{"compound": "a-InGaZnO (In:Ga:Zn = 1:4:1)", "system": "O atom (neighbours Ga at 1.82 Å (which has 4 O), In at 2.17 Å (6 O), Ga at 2.24 Å (5 O); 3.92 Å from the defect) at an O vacancy (charge +2; the missing O was bonded to 2 Ga and 1 Zn; nearest metals Ga at 2.2 Å, Zn at 2.5 Å, Ga at 2.9 Å, Ga at 3.0 Å and Ga at 3.2 Å)", "method": "LAK with a full core hole on r2SCAN geometries", "remark": "such values missed their lab check; a learned potential made the glass; includes a lasting rearrangement of the glass", "E_onset(with defect) − E_onset(without defect) for the same atom's O K-edge absorption [eV]": -1.17, "shift in the center of gravity of the O K-edge absorption relative to the same atom without the defect [eV]": -0.20}
{"compound": "germanium", "space_group": "Fd-3m, #227", "system": "platinum replacing germanium at the Shockley partial of 90° character, Burgers vector 1/6⟨112⟩, line along ⟨110⟩, glide plane (111), core structure: glide set, with the single-period reconstruction, one defect per 16.1 Å of line", "method": "HSE06 on r2SCAN geometries", "remark": "the same calculation in r2SCAN missed its lab check in Si; the clean core has a lower form, which was corrected for; an electronic state is unsure", "E_b to the dislocation (q = 0, E_b > 0 attractive) [eV]": 1.38, "E_b to the dislocation (q = -1, E_b > 0 attractive) [eV]": 1.41}
{"compound": "β-Si3N4(10-10) bearing 4.5 NH2 and 4.5 NH per nm², following the adsorption of 0.8 HF per nm²", "system": "cell area 1.32 nm²", "method": "r2SCAN+rVV10", "mean atoms-in-molecules (AIM) charge by Bader partitioning for added H with N coordination number 1 [e]": 0.35, "mean H-N bond length for added H bonded to 1 N [Å]": 1.014}
{"compound": "F on N's site with added H near the interface of Si3N4 on the polar faces of GaN", "system": "6.1 Å from the Si3N4/Ga-face GaN(0001) interface (interface 1), on the GaN side", "method": "HSE06", "remark": "one site in one model", "M_tot (spin) for charge state +1 [μB]": 0.00}
{"compound": "adsorbate-free AlSb(110)", "system": "reaction PH3(g) → PH2* + H* (dissociative adsorption; PH2 goes to the Al atom and H to the Sb atom) at two bonded surface atoms (bare Al and bare Sb), surface supercell of 1.61 nm²", "method": "transition-state theory on rev-vdW-DF2//r2SCAN+rVV10", "remark": "r2SCAN+rVV10 missed its lab check on barriers", "lg(r/s⁻¹) per free surface site, gas → TS, 1 Torr, 400 °C": -0.1, "lg(r/s⁻¹) per free surface site, gas → TS, 1 Torr, 550 °C": 0.5, "lg(r/s⁻¹) per free surface site, gas → TS, 1 Torr, 700 °C": 0.9, "base-10 logarithm of the rate constant (s⁻¹) at 400 °C, with the adsorbed state as the initial state": 4.3, "base-10 logarithm of the rate constant (s⁻¹) at 550 °C, with the adsorbed state as the initial state": 5.9, "base-10 logarithm of the rate constant (s⁻¹) at 700 °C, with the adsorbed state as the initial state": 7.0}
{"compound": "a-Ta2O5 with OH coverage of 4.7 nm⁻²", "system": "Ta atom (in Cl4Ta; bonded to 4 Cl, and to O of the surface) of the adsorbed product of the step O-H* + TaCl5 → O-TaCl4* + HCl, adsorbed at an areal density of 0.79/nm²", "method": "PBEsol ΔSCF on r2SCAN+rVV10 geometries", "remark": "its lab check passed, but had no case like this; one small patch, and a learned potential made the glass; the surface is metastable, as it has a lower form; the product may have lower forms; less sure for a transition metal in a compound", "Ta 4f7/2 binding energy shift relative to the substrate peak [eV]": 0.30}
{"compound": "bare (1-102)-oriented α-Al2O3 substrate", "system": "ordered monolayer of the phosphonic acid C4H11O3P (R-PO(OH)2 → RPO3H* + H*, R = butyl, H* on a surface anion), 2-molecule cell, 2.74 molecules/nm²", "method": "rev-vdW-DF2", "remark": "this kind of calculation missed its lab check; protons moved, so the layer isn't quite the equation's product", "monolayer height, measured from the uncoated surface's highest atom to the molecules' highest atom with H omitted [Å]": 5.1}
{"compound": "gaseous TaOF2", "system": "name: difluorooxotantalum", "method": "G0W0@ωB97X-D3(BJ)//ωB97X-D3(BJ)", "remark": "not checked against measurements", "ionisation energy of occupied level 7, counted from the highest, degenerate levels grouped [eV]": 16.7, "ionisation energy of occupied level 8, counted from the highest, degenerate levels grouped [eV]": 17.2, "ionisation energy of occupied level 9, counted from the highest, degenerate levels grouped [eV]": 28.0, "ionisation energy of occupied level 10, counted from the highest, degenerate levels grouped [eV]": 36.6, "ionisation energy of occupied level 11, counted from the highest, degenerate levels grouped [eV]": 37.1}
{"compound": "Mg interface diffusion at the Cu(111) ∥ α-Al2O3(0001) CSL interface (Al-terminated)", "system": "lattices matched 13:4 by surface cells, in-plane rotation 13.9°, Al2O3 lattice strained to fit by -4.2% and -4.2%", "method": "PBEsol", "remark": "the same calculation in r2SCAN missed its lab check; an idealized interface; metastable, as the host can rebuild around the defect; the cell's two interfaces act on each other across the thin layer", "vacancy-mediated migration barrier of substitutional Mg on Cu sites along [-101], as an Mg–vacancy pair [eV]": 1.58, "vacancy-mediated migration barrier of substitutional Mg on Cu sites along [1-21], as an Mg–vacancy pair [eV]": 1.58, "E_m(Mg_i) along [-101], interstitial or interstitialcy [eV]": 1.26, "E_m(Mg_i) along [1-21], interstitial or interstitialcy [eV]": 1.26}
{"compound": "zircon-type hafnium orthosilicate", "system": "titanium at the hafnium position, charge -2, spin 1, about Cs symmetry, nucleus: Hf with 8 O at 2.06 to 2.36 Å, 3.51 Å from the atom with the most spin", "method": "PBEsol on HSE06 geometries", "Voronoi spin population of the atom [electrons]": 0.009}
{"compound": "amorphous indium gallium oxide with an atomic In:Ga ratio of 2:1", "system": "O atom (bonded to 1 In and 2 Ga; 2.93 Å from the defect) at interstitial H (charge -1; as a hydroxyl; nearest metals In at 2.4 Å, In at 2.5 Å, In at 2.5 Å, In at 2.6 Å and Ga at 3.0 Å)", "method": "LAK on r2SCAN geometries", "remark": "such values missed their lab check; a learned potential made the glass; metals trap two of the electrons, and in HSE06 such forms are almost never as stable as charge +1; includes a lasting rearrangement of the glass; the sign means little, as η is near 1", "NQCC C_Q for ¹⁷O [MHz]": -3.58}
{"compound": "zinc-blende GaSb", "space_group": "F-43m", "system": "Pt on Ga's site", "method": "r2SCAN+rVV10 with HSE06 band edges", "remark": "a further charge may be stable", "most positive stable charge [e]": 0.00}